Si hopping along Si⁰-Si²⁺-O at a Si(001)/SiO2 interface, model B (entry 46: Si-Si 2.34 Å, Si-O-Si 150°) at +1.4% strain by HSE06 hybrid DFT -> formation energy referenced to the atom in crystalline Si 4.55 eV, reaction energy of the hop -0.860 eV, activation energy for migration 0.361 eV
C hopping along Si³⁺-O-Si⁴⁺ at a Si(110)/SiO2 interface, model A (across 6: Si-O-Si 131°) at -0.1% strain by PET-MAD (a learned potential) -> formation energy referenced to the atom in crystalline Si 4.51 eV, activation energy for migration 0.742 eV